DFT results

A Zn atom (bonded to 4 O at 1.95 to 2.03 Å) in low-density amorphous InGaZnO$_4$ (4.75 g/cm³) (defect-free, melt-quenched sample 3) was studied in DFT-r2SCAN (remark: such values missed their lab check; a learned potential made the glass), where its quadrupole coupling C_Q of ⁶⁷Zn equals 9.7 MHz and its field-gradient asymmetry η equals 0.32.

Within B2GP-PLYP-D3(BJ)//ωB97X-D3(BJ), the gas-phase dissociative electron attachment e⁻ + CF3OCF3 → CF3OCF2 + F⁻ (parent molecule: bis(trifluoromethyl) ether) (remark: not checked against measurements) is found to have a thermochemical threshold energy at 0 K of 1.91 eV.

Mn substituting for Ga in wurtzite GaN (charge +2, spin 1, about C3v symmetry, nucleus: Ga with 4 N at 1.93 to 2.04 Å, 3.21 Å from the atom with the most spin, mean of 3 alike) was studied in DFT-HSE06, where its quadrupole coupling eQVzz/h of ⁶⁹Ga equals 29.2 MHz, its field-gradient asymmetry η equals 0.16, its net spin on the atom (in its Voronoi cell) equals 0.007 electrons, its net s spin on the atom (in its PAW sphere) equals 0.003 electrons and its net p spin on the atom (in its PAW sphere) equals 0.005 electrons.

N trapped at a vacancy of Ir in IrAl (Pm-3m) (N next to 4 Al and 1 Ir) was studied in DFT-r2SCAN (remark: not checked against measurements; the real crystal is probably full of vacancies, unlike this ideal one), where its binding energy of interstitial N to the vacancy (positive if they attract, without zero-point energy) equals 2.50 eV and its binding energy of interstitial N to the vacancy (positive if they attract, with zero-point energy) equals 2.50 eV.